When the reaction SiH3CH3(g) → SiH2CH3* + H* (dissociative adsorption) at the two atoms of one dimer (bare Si and bare Si) on clean Si(001)-2×1 (2.36 nm² cell) is calculated with r²SCAN+rVV10, the zero-point correction to the activation barrier (from the adsorbed state) is -0.02 eV, the zero-point correction to the transition-state energy (relative to the separated reactants) is 0.00 eV, the zero-point correction to the adsorption energy before reaction is 0.03 eV and the zero-point correction to the reaction energy (from the separated reactants to the product) is 0.04 eV.
We ran r²SCAN+rVV10 on the reaction O-TaCl4* + BEt3 → O-TaEtCl3* + BEt2Cl (ligand swap with a co-reactant; following O-H* + TaCl5 → O-TaCl4* + HCl; the grafted Ta is bonded to one O and one OH of the surface) on α-cristobalite SiO2(101) with 4.9 single silanols per nm² (1.63 nm² cell) and found that its zero-point correction to the activation barrier (from the adsorbed state) is -0.07 eV, its zero-point correction to the transition-state energy (relative to the separated reactants) is -0.07 eV, its zero-point correction to the adsorption energy before reaction is 0.00 eV and its zero-point correction to the reaction energy (from the separated reactants to the separated products) is -0.06 eV.